First-principles data

HSE06-D3(BJ)//r2SCAN+rVV10 predicts that the etch step (*O)3SiF + HF(g) + iPrOH(g) → (*O)2SiF2 + *OH + CH3(CH(CH3)(OH))(g) (HF breaking the Si-O back bond, with iPrOH as the proton's relay) on a-SiO2 with 4.1 surface OH sites per nm² (Si center, neighbors before reaction F (1.58 Å), O (1.60 Å), O (1.61 Å) and O (1.63 Å), scission of the 1.61 Å bond, 1.45 nm² cell) (remark: r2SCAN+rVV10 missed its lab check on barriers; one patch of a glass that a learned potential made; one site of one small amorphous model; the reference surface relaxed to a lower form; the surface is metastable, as it has a lower form) has a barrier height ΔE‡ above the adsorbed pre-reaction complex of 0.95 eV, an energy of the transition state with respect to the infinitely separated reactants of -0.28 eV and a reverse barrier height measured from the adsorbed product state of 1.74 eV.
LAK on r2SCAN geometries predicts that an In atom (bonded to 5 O; 3.38 Å from the defect) at interstitial H (charge +1; as a hydroxyl; nearest metals In at 2.5 Å, Zn at 2.5 Å, Zn at 2.7 Å, Zn at 2.7 Å and In at 2.7 Å) in amorphous InGaZnO4 (cooled at 270 K/ps) (remark: such values missed their lab check, which had only other elements; a learned potential made the glass) has a C_Q (e²qQ/h) of ¹¹⁵In of 368 MHz.
RPBE//r2SCAN+rVV10 gives the reaction Hhfac → C5HF6O2* + H* (by C-H scission; Hhfac = hexafluoroacetylacetone (enol)) on clean Ru(0001) (surface cell area 1.01 nm²) (remark: not checked against measurements) a reaction energy before product desorption, relative to the separated reactants of -0.01 eV.
HSE06-D3//r2SCAN+rVV10 gives SiMe3F adsorbed on fluorinated α-Al2O3(0001), with 15.3 bridging F per nm² (molecular adsorbate, areal density 0.73 nm⁻²) (remark: not checked against measurements) an adsorption energy (negative if bound) of -0.39 eV.
hybrid DFT (HSE06) gives As on Hf's site in monoclinic HfO2 (space group P21/c) (net spin 1 μB at charge -2 and 0 μB at charge -3) (remark: one charge is never the lowest (negative U); the same atoms are lower as another defect; such barriers missed their lab check, and real ones can be far lower) a ΔE_b for electron capture, q = -2 (classical, from potential energy curves along the configuration coordinate) of 0.09 eV and a non-radiative electron-capture barrier by Marcus theory, starting from charge state -2 of 0.08 eV.
r2SCAN+rVV10 predicts that the etch step (*Si)2(*SiF)Si• + CH3Cl(g) → (*Si)2(*SiF)SiCl + CH3(g) (the dangling bond taking Cl from CH3Cl) on (100) silicon with a 2×1 dimer reconstruction and every dimer atom singly F-terminated (cell area 1.18 nm²) (remark: its k-points omit Γ, so the gap may be too wide) has a slab HOMO energy vs. vacuum before the reaction step of -6.46 eV, a position of the slab's lowest empty level prior to reaction, with the vacuum level set to zero of -5.38 eV and a position of the slab's highest occupied electronic level after the step and loss of any gaseous product (vacuum level set to zero) of -6.68 eV.